DFT results

compound  case  theory  remark  (+1/0) charge transition level above the VBM at -1.5% hydrostatic volume change [eV]  (+1/0) charge transition level above the VBM at +1.5% hydrostatic volume change [eV]  (+1/0) charge transition level above the VBM at +2% biaxial strain in the (001) plane [eV]  Fermi level above EV at which the stable charge state changes between +1 and 0, for the lowest-energy defect orientation at -1% strain under uniaxial stress along [100] [eV]  Fermi level above EV at which the stable charge state changes between +1 and 0, for the lowest-energy defect orientation at +1% strain under uniaxial stress along [100] [eV]
α-Al2O3  nearest-neighbor Mg_Al–C_O pair, lowest-energy configuration for each charge state  hybrid DFT (HSE06)  the supercell may bias an open shell's anisotropy; its two charges lie on unlike sites or axes; not checked against measurements  3.355  3.305  3.188  3.337  3.359